LiMnS2 (C2/m), (101) surface
functional: r2SCAN meta-GGA
surface energy: 0.45 J/m2

tetragonal AgGeInS4 (I-4), (114) surface plane
functional: r2SCAN meta-GGA
surface energy: 0.57 J/m2

orthorhombic BiMnS3SbSe (Cmc21), (012) surface plane
functional: r²SCAN+rVV10
remark: may be polar
surface energy: 0.46 J/m2

monoclinic GaMg2NaTe4 (Pc), (110) surface plane
functional: r²SCAN+rVV10
surface energy: 0.36 J/m2